r²SCAN gives NdY3S6 (P21/m) a VB1–VB2 splitting of 0.35 eV.

r2SCAN+rVV10 predicts that C9H22ClNO6 (P-1) has a VB1–VB2 splitting of 0.02 eV.